Q: What does DFT (r2SCAN) give for MgAl2S4 (Fd-3m) (species: H2O)?
A: The energy given off on taking up H2O is 1.38 eV per molecule and the mass that the first step takes up as H2O is 26.2 %.